NiF$_{2}$(110), reaction Ni* + F* + C2H6(g) → Ni(C2H5)* + HF(g) at a top Ni atom (originally bonded to 5 F), surface area of 1.20 nm² per cell
functional: r2SCAN+rVV10
remark: not checked against measurements
reaction energy of the ligand's uptake: 2.26 eV

Cu in Fm-3m, ordered alloy with Ge on 1 of 16 Cu sites, neutral Cu15Ge cell of symmetry Im-3m, in tension along [110], other stresses relaxed
functional: r2SCAN
lateral strain normal to both the tensile axis and [001] at 8.8% elongation: 2.2 %
lateral strain normal to both the tensile axis and [001] at 10% elongation: 2.9 %

bixbyite In$_{2}$O$_{3}$, arsenic incorporated on the oxygen sublattice, spin-polarized, total moment 0 μB at charge state +3 and 1 μB at charge state +2, not the lowest-energy structure but a metastable one at charge state +3
functional: DD-r2SCAN
remark: it has rearranged away from the named sites; a lower electronic state was found; one charge is never the lowest (negative U); such values missed their lab check
structural relaxation energy of the q = +3 state from the atomic positions of the q = +2 state: 2.36 eV

wurtzite ZnO, complex of silver incorporated on the zinc sublattice and tin incorporated on the zinc sublattice, charge +2, spin 1/2, about C1 symmetry, nucleus: Zn with 4 O at 1.94 to 2.00 Å, 3.05 Å from the atom with the most spin
functional: HSE06
Voronoi atomic spin population ρ: 0.009 electrons
atomic s spin population ρ$_{s}$ (PAW sphere): -0.002 electrons
l = 1 component of the spin population in the atom's PAW sphere: -0.001 electrons
atomic d spin population ρ$_{d}$ (PAW sphere): 0.010 electrons

gaseous Ir(SiH3)(PF3)4
functional: ωB97X-D3(BJ)
electric dipole magnitude: 1.01 D

zinc-blende InP in F$\bar{4}$3m, #216, arsenic incorporated on the indium sublattice, charge +1, spin 1/2, about Td symmetry, nucleus: In with 4 P at 2.55 to 2.56 Å, 6.47 Å from the atom with the most spin, mean of 12 alike
functional: DD-PBE0 on HSE06 geometries
Voronoi atomic spin population ρ: 0.000 electrons

Mo/Si-terminated tetragonal MoSi$_{2}$(110) with one Mo atom at 0.1 Å depth replaced by Hf
functional: rev-vdW-DF2
remark: this method missed its lab check on pure metals
E$_{sub}$ (Hf replacing Mo, solid Hf and Mo as references): -0.25 eV
ΔE$_{seg}$ (this site minus the equivalent site at 4.6 Å depth): -1.17 eV

clean MgO(100) surface, one impact of a neutral 35 eV Ar atom, incident along the normal, aimed at a point 0.1 Å from the middle of the widest gap between the top atoms, on a line that passes 1.40 Å from O at the top and 1.45 Å from Mg at the top, slab at 0 K, at the moment of the greatest force on the projectile
functional: RPBE on r2SCAN geometries
remark: not checked against measurements; one trajectory, not a mean
PE vs. resting slab + distant projectile: 15.64 eV

bare TiC(100), ordered monolayer of the thiol C10H5F17S (R-SH → RS* + ½ H2, R = 1H,1H,2H,2H-perfluorodecyl), 3.57 molecules per nm², 2 per cell
functional: r2SCAN+rVV10 on rev-vdW-DF2 geometries
remark: not checked against measurements
per-molecule reaction energy ΔE$_{r}$ (from the uncoated surface and gaseous reactant, ΔE$_{r}$ < 0 favorable): -1.62 eV
work function of the bare surface: 4.53 eV

pre-reactive complex in the gas-phase insertion reaction of MoCl$_{5}$ with SiHCl to give Mo(SiHCl$_{2}$)Cl$_{4}$, doublet state
functional: PW6B95-D3(BJ)//ωB97X-D3(BJ)
remark: not checked against measurements
enthalpy at 298 K with respect to the infinitely separated reactants: -134.6 kJ mol⁻¹

m-HfO$_{2}$(001) on a-SiO$_{2}$, Si atom (bonded to 4 O at 1.62 to 1.67 Å; 5.1 Å from the defect's centre; 0.6 Å into the amorphous SiO2 from the interface) at interstitial H (charge +1; 0.6 Å into the amorphous SiO2 from the interface) in a stack
functional: HSE06
remark: one small model of the interface
ground-state Si partial charge from intrinsic atomic orbitals: 1.76 e

the gas-phase ligand exchange Nb(CH3)3Cl2 + BH3 → NbH(CH3)2Cl2 + BH2CH3
functional: PW6B95-D3(BJ)//ωB97X-D3(BJ)
remark: not checked against measurements
enthalpy of reaction at 298 K: -25.0 kJ mol⁻¹

otherwise clean AlN(11$\bar{2}$0), reaction NH3(g) + C2H5* → NH2* + C2H6(g) (exchange with a surface group; the molecule's H atom bonds to the surface group's C atom, and the rest of the molecule stays on the surface) at a surface Al atom, a neighbouring N is H-terminated, 1.07 nm² supercell
functional: r2SCAN+rVV10
remark: its k-points omit Γ, so the gap may be too wide
post-reaction slab LUMO (vs. vacuum, any volatile product removed): -2.07 eV

ZrHfO$_{4}$ in Pc, #7, complex of aluminum incorporated on the zirconium sublattice and tungsten incorporated on the hafnium sublattice, alloy with ordered site occupancies, energetically preferred defect structure taken separately for each charge
functional: DD-r2SCAN
remark: not checked against measurements
relaxation volume ΔV$_{rel}$ of the +1 charge state, Fermi energy at the valence band edge: -8.1 Å³
defect relaxation volume in charge state +1 at E$_{F}$ = E$_{CBM}$: -5.9 Å³
change in formation energy per unit tensile biaxial strain in the (001) plane for charge state +1 with the Fermi level at the valence band maximum: 145 meV/%
rate of change of formation energy with axial tensile strain, stress applied along [100] only, charge +1, electron chemical potential at the valence band maximum: -42 meV/%

In-site vacancy near the interface of Al$_{2}$O$_{3}$ atop In-terminated InP(001), 0.2 Å deep in InP, measured from interface 1 (upper cation-terminated (001) face of InP against Al$_{2}$O$_{3}$), 3 O + 2 P neighbours
functional: HSE06
remark: one site in one model; one charge is only metastable; includes a wider rearrangement of the stack; not converged with the cell's size; a charge may be bound only by the small cell; this method missed its lab check; includes rebonding
vertical charge transition level above the InP VBM (charge -2 → -1): 0.29 eV
configuration coordinate displacement ΔQ for the -1/-2 transition: 20.2 amu^½ Å

RP-type layered perovskite Ca$_{4}$Zr$_{3}$O$_{10}$, (001) epilayer with -2% biaxial strain, sp. gr. P21/c
functional: PBEsol
remark: not checked against measurements; the Ruddlesden-Popper cell can't hold tilts that may lower it
lowest Γ-point optical phonon frequency (34-atom cell, no LO-TO splitting): 66 cm^-1
highest Γ-point optical phonon frequency (34-atom cell, without LO-TO splitting): 783 cm^-1

P substituting for Ir at the IrAl(110)/Ta-terminated WC-type TaN(0001) coincidence interface, substitutional at the most loosely packed Ir site, 1.14 nm² per solute, 9:16 supercell matching, rotation 5.9°, in-plane strain in TaN of -0.4% and -4.2%
functional: r2SCAN
remark: not checked against measurements; an idealized interface, with no sites tried inside the TaN
segregation energy from substitutional solution in the IrAl bulk (negative when the solute is bound): -2.09 eV

the reaction cyclo[C(CH2)CCCHCH(O)]* + O* → cyclo[C(CH)CCCHCH(O)]* + OH* on Ir(100)
functional: rev-vdW-DF2
C-H bond length in the transition state (breaking bond): 1.43 Å
H-O bond length in the transition state (forming bond): 1.22 Å
imaginary frequency of the transition state (magnitude, rigid slab): 1484 cm^-1
Bader charge on the adsorbate in the transition state (net): -1.62 e
zero-point energy contribution to the forward activation barrier: -0.13 eV

a-In-Zn-O (cation ratio In:Zn = 5:1), O atom (bonded to 4 In at 2.18 to 2.31 Å), defect-free, melt-quenched sample 6
functional: LAK on r2SCAN geometries
remark: such values missed their lab check; a learned potential made the glass
oxygen-17 quadrupolar coupling C_Q: 1.63 MHz

clean RuO$_{2}$(110) surface, ordered monolayer of the alcohol C12H26O (R-OH → RO* + H*, R = dodecyl, H* on a surface anion), 2.55 molecules per square nanometre, with 1 in the computational cell
functional: r2SCAN+rVV10 on rev-vdW-DF2 geometries
remark: this kind of calculation missed its lab check; r2SCAN+rVV10's magnetism here may be an artefact; such changes were mostly too negative; without spin, though the layer may be magnetic
work function shift ΔΦ on coating: -0.75 eV

β-Si$_{3}$N$_{4}$, silver interstitial, charge -2, spin 1/2, about Cs symmetry, nucleus: Si with 4 N at 1.69 to 1.75 Å, 3.2 Å from the atom with the most spin, mean of 2 alike
functional: r2SCAN on HSE06 geometries
remark: this charge is never the stable one; the isotropic part lacks core polarization
A$_{iso}$(²⁹Si): -37.9 MHz
anisotropic ²⁹Si hyperfine constant b (A∥ = a + 2b): -2.14 MHz

Ca/Ge co-substituted wurtzite AlN with cation-site fractions of 25% Ca and 25% Ge, zero pressure, single Al$_{24}$Ca$_{12}$Ge$_{12}$N$_{48}$ SQS realization, uniform (no nucleation or domain walls) switching through the layered hexagonal structure
functional: PBEsol
remark: not checked against measurements
ΔE$_{sw}$ (switching barrier): 249.3 meV per formula unit
energy of the polarization-reversed state with respect to the starting state, for a fixed dopant arrangement: 7.7 meV per formula unit
P$_{s}$ along c (ΔP/2): 118.3 μC/cm2

GaP in F$\bar{4}$3m, #216, Li_i at a (110) anti-phase boundary (APB), after an in-plane translation from the ideal structure, charge state +1, relative to its most stable bulk site
functional: r2SCAN (VASP)
remark: not checked against measurements
E$_{seg}$ (0.9 Å from the fault midplane, coordinated by 5 Ga + 5 P): 0.150 eV
E$_{seg}$ (1.1 Å from the fault midplane, coordinated by 3 P + 1 Ga): 0.139 eV
E$_{seg}$ (1.9 Å from the fault midplane, coordinated by 3 P + 3 Ga): 0.721 eV
E$_{seg}$ (2.9 Å from the fault midplane, coordinated by 4 Ga + 6 P): 0.168 eV
segregation energy at a site with 4 phosphorus neighbours, 2.9 Å from the fault centre: 0.116 eV
segregation energy at a site with 4 phosphorus neighbours, 4.8 Å from the fault centre: -0.012 eV

Si-Si oxidation step for SiGe in aqueous H$_{2}$O$_{2}$ (cluster model: SiF$_{3}$-Si(GeH$_{3}$)$_{3}$), stepwise oxidative pathway, 1 M etchant, 3 added explicit waters
functional: ωB97M-V/SMD//B3LYP-D4
remark: this method missed its lab check
ΔE$_{elec}$ of the reactant complex vs. separated reactants: -27.5 kJ mol⁻¹
electronic energy ΔE of transition state 1 (hydrogen transfer and Si–O bond formation) referenced to the free reactants: -18.6 kJ mol⁻¹
electronic energy of the adduct intermediate relative to the separated reactants: -32.2 kJ mol⁻¹
electronic energy of the second transition state relative to the separated reactants (2 Si-O bonds form, Si-Si breaks, O-O breaks and H transfer): 6.3 kJ/mol
electronic energy of the post-reactive complex measured from the reactants at infinite separation: -563.8 kJ mol⁻¹